Computed values

- NaH3Se2O6 (001) surface [P21/c], O-terminated, with HSe beneath, from the bulk band edges: HSE06 hybrid DFT ionization energy 7.20 eV
- AgPS (011) surface [Pnma], Ag-terminated, with P beneath, from the bulk band edges: r2SCAN meta-GGA ionization energy 5.17 eV
- Na2SO4·8H2O (111) surface [P-1], terminated by a half-occupied layer of O2H2, with NaH2 beneath, from the bulk band edges: r2SCAN+rVV10 ionization energy 7.36 eV
- Cr2SrRb2O8 (01-18) surface [R-3m], terminated by 2 O, with RbO beneath, from the bulk band edges: r2SCAN meta-GGA ionization energy 6.57 eV